Within DFT (r2SCAN), Tl-doped SiGe (F-43m, 7.3×10²⁰ cm⁻³, 3.12% of Si sites substituted) (ordered alloy, periodic array of neutral dopants, at the undoped r2SCAN lattice, site symmetry -43m) (remark: not checked against measurements) is found to have an average bond length around Tl of 2.577 Å, a Tl off-center displacement of 0.00 Å and a mean bond distance between the atom to be replaced and its first neighbours in the perfect host crystal of 2.402 Å.